First-principles data

When a neutral Ga vacancy in beta-GaAlO3 in C2/m (30-atom cell) is calculated with DFT-PBE, the net spin magnetization integrated over the cell is 2.999 μ_B and the maximum atom-resolved spin moment is 0.495 μ_B.
When the (0001) surface plane of beta-Ge₃N₄ in #176 (4.6 Å thick) is calculated with DFT-r2SCAN, the E_surf is 2.37 J m⁻².
We ran MACE-MPA-0 (machine-learned potential) on the (112̄0) surface plane of trigonal ordered InAs₀.₅Sb₀.₅ in #156 (9.0 Å thick) and found that its E_surf is 0.35 J m⁻².
When the (110) surface plane of orthorhombic ZrSnS₄ (zirconium tin sulfide) in #74 (5.1 Å thick) is calculated with DFT-PBEsol, the EA is 4.84 eV.
We ran DFT-PBEsol on a neutral Nb vacancy in Nb2CSn MAX phase in P63/mmc (32-atom cell) and found that its average nearest-neighbor outward relaxation at the defect site is -0.027 Å and its maximum atomic displacement in the host lattice is 0.111 Å.
When an atomically thin sheet of monoclinic ordered SnS₁.₂₅Se₀.₇₅ in #6 (2L) is calculated with HSE06@PBE (remark: doubtful), the ionization potential is 6.54 eV.
We ran PW91 on Ge3Sn3Si2 in Cm (remark: doubtful: it includes the strain energy of another functional's geometry) and found that its ΔHf is 0.16 eV per atom.
We ran MACE-MPA-0 (machine-learned potential) on the (100) surface plane of tetragonal VNbO₄ (vanadium niobium oxide) in #113 (9.4 Å thick) and found that its E_surf is 0.92 J m⁻².
We ran DFT-PBEsol on a neutral Al self-interstitial in trigonal In₅AlN₆ (indium aluminum nitride) in #156 (36-atom simulation cell, with respect to the elemental phases) and found that its defect formation energy is 2.26 eV.
When trigonal Cd₂ZnS₂Se in #156 is calculated with AM05, the average volume per atom is 24.5 Å^3/atom.
When monoclinic SnSSe in #12 is calculated with PBE0@PBE, the computed Eg (direct) is 2.517 eV.
We ran RPBE on Ba2LaTaO6 in C2/m (remark: doubtful: it includes the strain energy of another functional's geometry) and found that its ΔHf is -2.90 eV per atom.